[rev-vdW-DF2 on r²SCAN+rVV10 geometries] porous OSG (SiCOH) with CH3/Si = 2/3 (Si₂₇C₁₈O₄₅H₅₄ cell), reaction Si-CH3 + HCl → Si-Cl + CH4 of one molecule with one Si-CH3 bond, at one 1.84 Å bond picked for a low product, with the attacked Si bonded to 3 O and 1 C, and the leaving C to 3 H and 1 Si at angles of 110°, 111° and 111° to the bond (remark: not checked against measurements; the glass is a bond-switching model): energy of the molecular precursor state relative to the gas-phase molecule plus the empty glass = -0.40 eV
[r²SCAN on r²SCAN+rVV10 geometries] hydrogenated amorphous silicon carbon nitride (SiCN:H) with 39 at.% H (model composition Si₃₆N₂₂C₂₈H₅₄), reaction Si-H + H2 → Si-H + H2 of one molecule with one Si-H bond, at one 1.5 Å bond picked as typical, with the attacked Si bonded to 1 H, 1 N and 2 C, and the leaving H to 1 Si (remark: not checked against measurements; the glass is a bond-switching model): energy of the molecular precursor state relative to the gas-phase molecule plus the empty glass = -0.01 eV